Task: estimate the r²SCAN+rVV10 result for hexagonal Ba4Rh2AuZn(11-20) surface in P-6m2, no. 187 (6.8 Å film).
Answer: work function 2.61 eV

Q: What does DFT (r2SCAN) give for orthorhombic ScNiP(001) surface in Pnma, no. 62 (14.0 Å film)?
A: The work function is 2.87 eV.

Q: What does DFT-PBEsol give for orthorhombic Mn3Fe2Co(010) surface in Cmm2, no. 35 (3.9 Å film) (remark: doubtful)?
A: The work function is 4.99 eV.

Task: estimate the r²SCAN+SOC result for tetragonal U2Ru2Sn(100) surface in P4/mbm, no. 127 (3.7 Å film).
Answer: work function 3.11 eV

Task: estimate the DFT-PBEsol result for trigonal Hf2Ni4ZnIn(10-10) surface in P-3m1, no. 164 (10.8 Å film).
Answer: work function 3.97 eV

Q: What does hybrid DFT (HSE06) give for orthorhombic TiNbMoCo(010) surface in Imm2, no. 44 (4.3 Å film)?
A: The work function is 3.92 eV.

Q: What does hybrid DFT (HSE06) give for tetragonal AgCu4(110) surface in P4/mmm, no. 123 (7.6 Å film)?
A: The work function is 4.31 eV.

Q: What does hybrid DFT (HSE06) give for the (11-20) surface of YScPd2Ga2 in P-3m1 (6.6 Å film)?
A: The work function is 3.89 eV.

Q: What does DFT-PBEsol give for rhombohedral CoPt2Ni(11-20) surface in R-3m, no. 166 (6.7 Å film)?
A: The work function is 4.91 eV.

Q: What does TASK give for rhombohedral Co3Zn2Ge2(0001) surface in R-3m, no. 166 (12.9 Å film)?
A: The work function is 3.81 eV.

Task: estimate the BEEF-vdW result for tetragonal RuZn3(100) surface in I4/mmm, no. 139 (9.3 Å film).
Answer: work function 4.64 eV

Q: What does DFT (LDA) give for rhombohedral Sc2SiSe(10-10) surface in R-3m, no. 166 (10.9 Å film)?
A: The work function is 3.88 eV.

Task: estimate the hybrid DFT (HSE06) result for monoclinic AgTeI(110) surface in C2/m, no. 12 (11.7 Å film) (remark: doubtful).
Answer: work function 5.83 eV

Task: estimate the DFT (r2SCAN) result for hexagonal CaLaPt4In2(11-20) surface in P-6m2, no. 187 (4.6 Å film).
Answer: work function 3.53 eV

Task: estimate the DFT (LDA) result for tetragonal YZnRhGe2(100) surface in I-4m2, no. 119 (4.0 Å film).
Answer: work function 4.21 eV

Q: What does DFT-PBEsol give for a (010)-oriented film of TiIr (about 8 Å thick ({110} on the underlying tetragonal axes))?
A: The work function is 4.42 eV.

Task: estimate the DFT-PBEsol result for a free-standing 2D crystal of Ta2Te3.
Answer: work function 4.34 eV

Task: estimate the SG4 result for a (001) film of CaInF6 (about 13 Å thick).
Answer: work function 9.48 eV

Q: What does DFT (r2SCAN) give for rhombohedral W4C3(11-20) surface in R-3m, no. 166 (7.5 Å film)?
A: The work function is 4.57 eV.

Q: What does DFT (r2SCAN) give for trigonal MgAu2ZnAl(11-20) surface in P3m1, no. 156 (6.7 Å film) (remark: doubtful)?
A: The work function is 4.33 eV.

Task: estimate the DFT-PBEsol result for the (11-20) surface of Ti2TaMo3 in P3m1 (6.8 Å film).
Answer: work function 4.71 eV

Task: estimate the r²SCAN+SOC result for cubic PdCuAl2(110) surface in Fm-3m, no. 225 (8.5 Å film).
Answer: work function 4.77 eV

Q: What does SCAN+rVV10 give for a free-standing 2D crystal of monoclinic Hf2TaS4Se2 in C2/m, no. 12 (3 layers)?
A: The work function is 5.25 eV.

Task: estimate the r²SCAN+SOC result for tetragonal Ag3Cu(100) surface in P4/nmm, no. 129 (8.5 Å film).
Answer: work function 4.26 eV

Q: What does PBEsol+SOC give for monoclinic PrRuSi2(010) surface in P2_1/m, no. 11 (4.1 Å film)?
A: The work function is 3.60 eV.

Task: estimate the DFT (LDA) result for tetragonal CrTaC2(110) surface in P4/mmm, no. 123 (4.3 Å film) (remark: doubtful).
Answer: work function 4.20 eV

Q: What does DFT (r2SCAN) give for the (101) surface of NbPd in P4/mmm (6.9 Å film)?
A: The work function is 4.57 eV.

Q: What does BEEF-vdW give for the (0001) surface of TiZn6 in R-3m (20.7 Å film)?
A: The work function is 4.12 eV.

Q: What does vdW-DF-C09 give for tetragonal VRh3Ga2(110) surface in P4/mmm, no. 123 (8.0 Å film)?
A: The work function is 4.64 eV.

Q: What does DFT-PBEsol give for rhombohedral CoCu5Sn6(11-20) surface in R-3, no. 148 (7.0 Å film)?
A: The work function is 4.26 eV.

Task: estimate the DFT-PBEsol result for the (0001) face of hexagonal Mn (manganese) in P6_3/mmc, no. 194 (9.9 Å film).
Answer: work function 5.20 eV
In experiments on Mn (I-43m), the work function is 3.83 eV (average of many determinations).

Q: What does DFT (LDA) give for a (10-11)-oriented film of MgPd6Ga8 (about 12 Å thick (on the ordered crystal's own axes), with In for the outermost Ga)?
A: The work function is 4.39 eV.